With r2SCAN, we obtain for Bi on Sc's site in ScAl7N8 in Cm (an ordered alloy) (remark: the spin is unsure) a number of unpaired electrons per defect of charge +2 of 0.0, a number of unpaired electrons per defect of charge +1 of 1, a number of unpaired electrons per defect of charge 0 of 0.0, a number of unpaired electrons per defect of charge -1 of 1, a Bi site-projected magnetic moment inside the PAW augmentation sphere, defect charge +1 of 0.05 μB and a Bi site-projected magnetic moment inside the PAW augmentation sphere, defect charge -1 of 0.30 μB.
Calculations on the dissociation of adsorbed SiH2Cl2 into adsorbed SiH2Cl and adsorbed Cl on the Si-terminated (011) surface of PtSi (b < a < c setting) precovered with 17.7 Pt per nm² (A = 1.58 nm²) with RPBE//rev-vdW-DF2 (remark: an adsorbed state may be short-lived; it may split as it lands; the path may rise further; only an estimate, as no saddle converged; further bonds break past the saddle; the reactant is unbound in this method, so this means little) yield a forward activation barrier from the adsorbed reactant of 0.08 eV.
Calculations on a RuCl4 adsorbate on Al-terminated RuAl(100) bearing 16.7 H atoms nm⁻² (A = 1.07 nm²) with optB88-vdW//rev-vdW-DF2 (remark: the same calculation in rev-vdW-DF2 missed its lab check on clean surfaces; the layer rearranges into a higher form than its reference, and a lower one may exist; it may split as it lands) yield an adsorption energy (negative values indicate binding) of -7.05 eV and a change in adsorption energy relative to the clean surface (positive = weaker binding) of -0.11 eV.
With PBEsol on HSE06 geometries, we obtain for a Si dangling bond (backed by two Si and one O) with added F (charge 0; at the Si/SiO2 interface at the channel's lower face; nearest its centre are Si at 0.8 Å, F at 0.8 Å and O at 2.0 Å) in a stack of HfO2-on-SiO2 bilayer on Si(001), structural model 2 (remark: atoms' shifts narrowly missed their lab check; one small model of the interface) a change in initial-state O 1s binding energy caused by the defect at one atom 4.4 Å from its centre of 0.02 eV and a change in initial-state Si 2p binding energy caused by the defect at one atom 4.4 Å from its centre of 0.00 eV.
With ωB97X-D3(BJ), we obtain for the gas-phase protolysis Co(EtCp)2 + HCl → Co(EtCp)Cl + EtCpH (EtCpH: 1-ethylcyclopentadiene) an activation entropy relative to infinitely separated reactants at 298 K and 1 bar, quartet path of -125.1 J/(mol K) and a zero-point energy contribution to the activation enthalpy on the quartet path relative to isolated reactants of 0.9 kJ/mol.
Calculations on the gas-phase dissociative electron attachment e⁻ + Co(CO)2(NO)(NMe3) → Co(CO)(NO)(NMe3)⁻ + CO with ωB97M-V//ωB97X-D3(BJ) (remark: not checked against measurements; spin-contaminated) yield a thermochemical threshold at 0 K of 0.64 eV.
Calculations on B trapped at a vacancy of C in V2AlC in P63/mmc (B next to 6 V, including the vacancy's formation, B taken from B2H6 with release of H2, removed C referred to the pure element) with r2SCAN (remark: not checked against measurements) yield a solution energy without ZPE correction of 0.91 eV and a heat of solution with zero-point correction of 0.60 eV.
With r2SCAN+rVV10, we obtain for Y:Hf0.5Zr0.5O2 in the antipolar Pbca phase, 12.5 cation% Y, with compensating V_O on 3.12% of O sites (Hf14Zr14Y4O62 SQS supercell, one configuration, matched to the polar phase's (111) plane at -2% biaxial strain, own lowest-energy orientation) an effective coordination number of oxygen of 3.4 and an average first-shell bond length of O of 2.134 Å.